Computed values

According to RPBE+D3, the copper gallium oxide CuGaO₂ (No. 156) (under an applied pressure of 4 GPa) has a density of states within about 0.2 eV of the Fermi energy of 0.439 states/eV per atom and an average electron speed at the Fermi level of 1.170 10⁵ m/s.